DFT results

Mg$_{2}$GaPN$_{4}$ (Pmn2$_{1}$) | r²SCAN+rVV10 | E$_{form}$: -1.02 eV atom⁻¹
Ga$_{4}$SnSb$_{2}$Se (I$\bar{4}$2m) | r²SCAN+rVV10 | E$_{form}$: -0.23 eV atom⁻¹
Rb2B2Se7 (C2/c) | r2SCAN meta-GGA | E$_{form}$: -0.62 eV atom⁻¹
PbTe$_{2}$ (I4/mcm) | r²SCAN+rVV10 | E$_{form}$: -0.28 eV atom⁻¹